DFT results

Within PET-MAD-S 1.6 (machine-learned potential), β-CoAl (+2.25% strain applied along the [001] axis) (remark: without LO-TO splitting) is found to have an ω_max(Γ) of 347 cm^-1.